Q: What does r2SCAN+rVV10 give for NaPb6Sn (P4/mmm)?
A: The formation energy is -0.06 eV/atom.

Task: estimate the DFT (r2SCAN) result for tetragonal SmNi₂Sb₂ (P4/nmm).
Answer: formation energy -0.66 eV/atom

Q: What does optB86b-vdW give for α-cuprous aluminum tetrachloride?
A: The formation energy is -1.35 eV/atom.

Task: estimate the DFT (r2SCAN) result for rhombohedral Li₄BaSb₂ (R3̄m).
Answer: formation energy -0.93 eV/atom

Q: What does r2SCAN+rVV10 give for MoAs (P-6m2)?
A: The formation energy is -0.29 eV/atom.

Task: estimate the DFT (r2SCAN) result for Tc3As7 (Im-3m).
Answer: formation energy -0.23 eV/atom

Q: What does DFT (r2SCAN) give for HfAs (P63/mmc)?
A: The formation energy is -1.11 eV/atom.

Q: What does DFT (r2SCAN) give for Ca3Pd (Pnma)?
A: The formation energy is -0.42 eV/atom.

Q: What does DFT (PBEsol) give for hexagonal SrPd₃Cu₂ (P6/mmm)?
A: The formation energy is -0.35 eV/atom.

Task: estimate the DFT (r2SCAN) result for monoclinic K₆Si₂O₇ (P2₁/c).
Answer: formation energy -2.37 eV/atom

Task: estimate the DFT (r2SCAN) result for triclinic Ge₃F₈ (P1̄) (without spin polarization).
Answer: formation energy -2.38 eV/atom

Q: What does r2SCAN+rVV10 give for hexagonal RbKSe (P6̄2m)?
A: The formation energy is -1.23 eV/atom.

Task: estimate the r2SCAN+rVV10 result for monoclinic Tl₂MgHfS₄ (C2/c).
Answer: formation energy -1.29 eV/atom

Q: What does DFT (r2SCAN) give for orthorhombic Sc₃PdC₄ (Immm)?
A: The formation energy is -0.50 eV/atom.

Task: estimate the hybrid DFT (HSE06) result for rhombohedral Mg₄P₂Te (R3̄m).
Answer: formation energy -0.69 eV/atom

Task: estimate the r2SCAN+rVV10 result for PtIrTe3 (R-3m).
Answer: formation energy -0.33 eV/atom